Simulation summary

Q: What does hybrid DFT (HSE06) give for a neutral interstitial O atom in Bi<sub>2</sub>Ta<sub>3</sub>S<sub>6</sub> (No. 193) (cell size N<sub>atoms</sub> = 44)?
A: The density of electronic states g(E) within roughly 0.4 eV on either side of the Fermi level is 0.293 states/eV per atom.

Q: What does DFT (r2SCAN) give for N substituting for S (site 2 of 3) in SnPb<sub>3</sub>S<sub>4</sub> (No. 31) (1 in every 16 substituted)?
A: The cell parameter a is 11.77 angstrom, the unit-cell edge length b is 5.959 angstrom, the c-axis lattice parameter is 5.973 angstrom, the average nearest-neighbor distance at the 6-coordinate dopant site is 2.757 angstrom and the volume change per atom is -1.980 %.

Q: What does hybrid DFT (HSE06) give for an AlMg<sub>5</sub>Ca<sub>6</sub>(100) slab (No. 71) (t<sub>film</sub> = 8.2 Å)?
A: The density of electronic states g(E) within roughly 0.2 eV on either side of the Fermi level is 0.649 states/eV per atom.

Task: estimate the BLYP result for an IrSc<sub>2</sub>Mg(110) slab (No. 225) (t<sub>film</sub> = 9.4 Å).
Answer: work function Φ 3.00 eV

Task: estimate the HSEsol result for Zn substituting for Si in Sc<sub>4</sub>SiAsS<sub>2</sub> (No. 10) (1 in every 4 substituted).
Answer: density of electronic states g(E) within roughly 0.4 eV on either side of the Fermi level 0.270 states/eV per atom

Q: What does TASK give for a LiSbS(100) slab (No. 11) (t<sub>film</sub> = 8.8 Å)?
A: The CBM depth below vacuum is 3.53 eV.

Q: What does SevenNet-0 (machine-learned potential) give for S substituting for O in La<sub>5</sub>B<sub>2</sub>N<sub>4</sub>O<sub>2</sub> (No. 2) (1 in every 4 substituted)?
A: The substitutional energy is 2.25 eV.

Task: estimate the DFT (r2SCAN) result for Cd substituting for Fe in AlFeLa<sub>2</sub>O<sub>6</sub> (No. 87) (1 in every 4 substituted) (remark: not the ground state).
Answer: net spin magnetisation per cell 14 μ_B and largest atomic spin magnetic moment 4.006 μ_B

Task: estimate the DFT (r2SCAN) result for a neutral Rh vacancy in Rh<sub>4</sub>TiMg<sub>3</sub> (No. 123) (cell size N<sub>atoms</sub> = 32).
Answer: density of electronic states g(E) within roughly 0.4 eV on either side of the Fermi level 0.383 states/eV per atom

Q: What does DFT (r2SCAN) give for a neutral Co vacancy in Co<sub>2</sub>N (No. 60) (N-rich case, periodic cell with 24 atoms) (remark: doubtful: it includes the strain energy of another functional's geometry)?
A: The defect formation enthalpy ΔH<sub>f</sub> is 0.11 eV.

Task: estimate the HISS result for a neutral S vacancy in In<sub>3</sub>AsS<sub>2</sub> (No. 71) (cell size N<sub>atoms</sub> = 30).
Answer: density of electronic states g(E) within roughly 0.4 eV on either side of the Fermi level 0.215 states/eV per atom

Task: estimate the hybrid DFT (HSE06) result for Ce substituting for Mo in A15 IrMo<sub>3</sub> (1 in every 24 substituted).
Answer: density of electronic states g(E) within roughly 0.4 eV on either side of the Fermi level 0.832 states/eV per atom

Q: What does SevenNet-l3i5 (machine-learned potential) give for PdRbCsH<sub>4</sub> (No. 118)?
A: The average volume per atom is 23.8 Å³ per atom.

Q: What does HSE12 give for a Nb<sub>2</sub>Te<sub>3</sub>(100) slab (No. 12) (t<sub>film</sub> = 18.6 Å) (remark: doubtful: it includes the strain energy of another functional's geometry)?
A: The surface energy γ is 0.02 J m⁻².

Q: What does TM give for IrSr<sub>2</sub>N<sub>2</sub> (No. 139)?
A: The E<sub>f</sub> is -0.56 eV/atom.

Task: estimate the DFT (r2SCAN) result for S substituting for Se (site 4 of 10) in Nb<sub>3</sub>Se<sub>5</sub> (No. 1) (1 in every 30 substituted).
Answer: substitutional energy -0.41 eV

Task: estimate the DFT-PBEsol result for N substituting for C (site 3 of 8) in Ti<sub>3</sub>Si<sub>5</sub>C<sub>8</sub> (No. 6) (1 in every 16 substituted).
Answer: substitutional energy -2.31 eV

Task: estimate the DFT-PBEsol result for a BiGa<sub>4</sub>In(11-20) slab (No. 191) (t<sub>film</sub> = 4.7 Å) (remark: doubtful).
Answer: work function Φ 4.35 eV

Q: What does HSE06@PBE give for Rb2NaYCl6 (Fm-3m)?
A: The calculated band gap is 6.45 eV.

Task: estimate the DFT (r2SCAN) result for SrBaNH (No. 8) (remark: doubtful).
Answer: directional harmonic mean hole mass ⟨1/m<sub>h</sub>*⟩⁻¹ 1.720 m_0

Q: What does r2SCAN+D3(BJ) give for Zn<sub>6</sub>SiGe<sub>2</sub>O<sub>12</sub> (No. 1)?
A: The average volume per atom is 12.9 Å³ per atom.

Q: What does WC give for a CuAuSrSi<sub>2</sub>(100) slab (No. 119) (t<sub>film</sub> = 6.4 Å) (remark: doubtful: it includes the strain energy of another functional's geometry)?
A: The surface energy γ is 1.27 J m⁻².

Q: What does DFT (r2SCAN) give for K substituting for Rb (site 1 of 2) in Rb2Mo3As3 (P-6m2) (1 in 8)?
A: The cell parameter a is 10.47 angstrom, the c-axis lattice parameter is 4.444 angstrom, the average nearest-neighbor distance at the 6-coordinate dopant site is 3.721 angstrom and the volume change per atom is -0.534 %.

Q: What does hybrid DFT (HSE06) give for SnAg<sub>4</sub>Pd (No. 12)?
A: The calculated band gap is 0.00 eV.